r2SCAN meta-GGA predicts that monoclinic Ga1 In2 N6 Sc3 (C2/m) has a direction-averaged optical dielectric constant of 8.091 and a polarization-averaged long-wavelength refractive index of 2.844.

Experiment gives B2 Ca1 O6 Sn1 (R-3) a refractive index of 1.66 (nordenskiöldine, at 589 nm, along c) and a size of the birefringence of 0.118 (nordenskioldine). DFT (PBEsol) gives rhombohedral B2 Ca1 O6 Sn1 (R3̄) a direction-averaged optical dielectric constant of 3.326, a polarization-averaged long-wavelength refractive index of 1.824 and a linear birefringence (e-ray index minus o-ray index) of -0.145.